First-principles data

Task: estimate the DD-PBE0 on HSE06 geometries result for a pair made of an Al-for-Zr substitution and a Sc-for-Zr substitution in monoclinic O2Zr (P21/c) (charge -1, spin 1/2, about C1 symmetry, nucleus: Zr with 7 O at 2.05 to 2.31 Å, 2.31 Å from the atom with the most spin) (remark: this charge is never the stable one).
Answer: ⁹¹Zr quadrupole coupling constant C_Q -41.2 MHz and integrated spin magnetization in the atom's Voronoi volume -0.011 electrons